First-principles data

amorphous indium gallium zinc oxide with an atomic ratio of In:Ga:Zn = 1:4:1, O atom (neighbours Ga at 1.80 Å (which has 4 O), Ga at 1.85 Å (4 O), Ga at 1.93 Å (5 O)), sample 7, generated by quenching, no defect introduced, smeared by 1 eV, energy axis anchored to the peak position measured for ZnO / LAK with a full core hole on r²SCAN geometries (remark: such values missed their lab check; a learned potential made the glass) / rising-edge energy at 0.25 Mb in the O K-edge absorption spectrum 533.15 eV / intensity-weighted mean energy of the O K-edge absorption (528–548 eV) 538.84 eV / X-ray absorption peak energy E_p (O K edge, 1st of 2 peaks) 535.6 eV / energy of the 2nd of 2 maxima in the oxygen K-edge X-ray absorption spectrum 543.9 eV
H at an interstitial site in amorphous In-Mg-Zn oxide (In:Mg:Zn = 3:1:2 at. ratio) / r2SCAN (remark: a learned potential made the glass; probably too shallow; leaves out levels buried in the valence band) / std. dev. over sites of the occupied H KS level, charge -1 0.12 eV
a-Ga2O3, O atom (bonded to 3 Ga; 2.92 Å from the defect) at interstitial H (charge -1; as a hydroxyl; nearest metals Ga at 2.4 Å, Ga at 2.6 Å, Ga at 2.8 Å, Ga at 2.8 Å and Ga at 2.9 Å) / LAK on r²SCAN geometries (remark: such values missed their lab check; a learned potential made the glass; metals trap two of the electrons) / oxygen-17 quadrupolar coupling C_Q 4.48 MHz
reaction H2* → 2 H* on Si-terminated PtSi(011) (axes b < a < c) precovered with 5.1 CH3 per nm², in-plane cell area 1.58 nm² / rev-vdW-DF2 (remark: not checked against measurements) / reaction energy with each species adsorbed separately 0.14 eV
gallium arsenide (GaAs) [F-43m], Ga_As substitutional defect in the As core of a pure-edge Lomer dislocation, Burgers vector 1/2⟨110⟩, line along ⟨110⟩, glide plane (001), core structure: 5/7 ring, one defect per 16.0 Å of line / r2SCAN (remark: not checked against measurements; the crystal between the cell's cores is strongly sheared) / charge transition level ε(+1/0) in the bulk, relative to the VBM 0.05 eV / charge transition level ε(0/-1) in the bulk, relative to the VBM 0.21 eV / charge transition level ε(-1/-2) in the bulk, relative to the VBM 0.52 eV
bixbyite indium(III) oxide, tellurium at the oxygen position, charge +1, spin 1/2, about C1 symmetry, nucleus: In with 5 O at 2.08 to 2.28 Å and 1 Te at 3.06 Å, 3.06 Å from the atom with the most spin / HSE06 (remark: this charge is never the stable one; the isotropic part lacks core polarization) / indium-115 isotropic HFC constant 557 MHz / anisotropic ¹¹⁵In hyperfine interaction constant b (A∥ = a + 2b) 25.3 MHz
Zr_Mo + H adatom pair in a suspended 2H-MoSe2 monolayer / HSE06 (remark: the same atoms are lower as another defect; not checked against measurements) / formation energy when neutral (from hcp Zr, H2 gas and bcc Mo) -0.27 eV
wurtzite zinc oxide, defect pair of copper at the zinc position and silicon at the zinc position, charge +2, C1 symmetry, local vibrational mode: the highest of 4, mainly a stretch of O-Si / r2SCAN (remark: its lab check passed, but had no case like this) / wave number within the harmonic approximation 885 cm⁻¹ / harmonic LVM frequency ω with ³⁰Si instead of ²⁸Si as the defect Si atom 872 cm⁻¹ / harmonic frequency ω with an O atom 1.64 Å away from the defect's Si labeled as ¹⁸O instead of ¹⁶O 860 cm⁻¹